Compound; Symmetry; Case; Theory; Remark; Total energy minus that of the Cm configuration in which 0% of pairs are unlike [meV/atom]
Al₂InGaSe₂S₂; Cm; Cm-type order, 67% pairs of dissimilar atoms; PET-OMat-S+D3(BJ) (machine-learned potential); doubtful: it relaxed to a cell whose proportions differ from the given one's by over 8%; -6.339